Simulation summary

NaLiZnS2 (P3m1) | DFT-r2SCAN | hole mass in the heaviest direction: 6.62 mₑ | holes' distance to the next band at their edge: 0.00 eV | least vertical distance from the electrons' band to the next, near its edge: 3.00 eV | holes' least distance to the next band, among the states near their edge: 0.00 eV | distance from the electrons' edge to the other spin's: 0.00 eV | distance from the holes' edge to the other spin's: 0.00 eV
monoclinic RhSeCl (C2/m, no. 12) | r²SCAN+rVV10 | hole mass in the heaviest direction: 3.80 mₑ | holes' distance to the next band at their edge: 0.47 eV | electrons' least distance to the next band, among the states near their edge: 0.41 eV | holes' least distance to the next band, among the states near their edge: 0.33 eV | electron mass in the lightest direction within the layers: 0.40 mₑ | ratio of the heaviest to the lightest electron mass within the layers: 1.7
wolframite-type indium vanadate (P2/c, no. 13) | DFT-r2SCAN | hole mass in the heaviest direction: 5.99 mₑ | holes' distance to the next band at their edge: 0.67 eV | electrons' least distance to the next band, among the states near their edge: 0.51 eV | holes' least distance to the next band, among the states near their edge: 0.29 eV | distance from the electrons' edge to the other spin's: 0.00 eV | distance from the holes' edge to the other spin's: 0.00 eV
monoclinic Cd7In2Te10 (C2, no. 5) | r²SCAN+rVV10 | hole mass in the heaviest direction: 1.23 mₑ | holes' distance to the next band at their edge: 0.00 eV | electrons' least distance to the next band, among the states near their edge: 1.09 eV | holes' least distance to the next band, among the states near their edge: 0.00 eV | distance from the electrons' edge to the other spin's: 0.00 eV | distance from the holes' edge to the other spin's: 0.00 eV
tetragonal Ca5Sb2O2 (P4/mmm, no. 123) | r²SCAN+rVV10 | hole mass in the heaviest direction: 0.97 mₑ | holes' distance to the next band at their edge: 0.00 eV | electrons' least distance to the next band, among the states near their edge: 0.36 eV | holes' least distance to the next band, among the states near their edge: 0.00 eV | distance from the electrons' edge to the other spin's: 0.00 eV | distance from the holes' edge to the other spin's: 0.00 eV
scheelite-type yttrium arsenate (I41/a, no. 88) | DFT-r2SCAN | hole mass in the heaviest direction: 8.19 mₑ | holes' distance to the next band at their edge: 0.00 eV | electrons' least distance to the next band, among the states near their edge: 1.29 eV | holes' least distance to the next band, among the states near their edge: 0.00 eV
Tl4As2O7 (P-3m1) | DFT-r2SCAN | hole mass in the heaviest direction: 2.90 mₑ | holes' distance to the next band at their edge: 0.75 eV | electrons' least distance to the next band, among the states near their edge: 1.43 eV | holes' least distance to the next band, among the states near their edge: 0.21 eV | distance from the electrons' edge to the other spin's: 0.00 eV | distance from the holes' edge to the other spin's: 0.00 eV
rhombohedral NbHSe2 (R3m, no. 160) | r²SCAN+rVV10 | hole mass in the heaviest direction: 1.46 mₑ | holes' distance to the next band at their edge: 0.78 eV | electrons' least distance to the next band, among the states near their edge: 0.78 eV | holes' least distance to the next band, among the states near their edge: 0.69 eV | distance from the electrons' edge to the other spin's: 0.00 eV | distance from the holes' edge to the other spin's: 0.00 eV
tetragonal TlCuMnS2 (I-4m2, no. 119) | DFT-r2SCAN | hole mass in the heaviest direction: 11.99 mₑ | holes' distance to the next band at their edge: 0.03 eV | electrons' least distance to the next band, among the states near their edge: 0.19 eV | holes' least distance to the next band, among the states near their edge: 0.00 eV | distance from the electrons' edge to the other spin's: 0.00 eV | distance from the holes' edge to the other spin's: 0.00 eV
monoclinic RbLiSnO2 (C2/m, no. 12) | DFT-r2SCAN | hole mass in the heaviest direction: 4.14 mₑ | holes' distance to the next band at their edge: 0.41 eV | electrons' least distance to the next band, among the states near their edge: 0.94 eV | holes' least distance to the next band, among the states near their edge: 0.09 eV | electron mass in the lightest direction within the layers in r2SCAN: 0.67 mₑ | ratio of the heaviest to the lightest electron mass within the layers in r2SCAN: 1.1
LiSbTeO6 (R3) | DFT-r2SCAN | hole mass in the heaviest direction: 5.17 mₑ | holes' distance to the next band at their edge: 0.08 eV | least vertical distance from the electrons' band to the next, near its edge: 5.00 eV | holes' least distance to the next band, among the states near their edge: 0.00 eV
AlSiS (R-3m) | a calculation of effective masses (r²SCAN on HSE06+D3's structure, without spin-orbit coupling) (remark: or more) | hole mass in the heaviest direction: 50 mₑ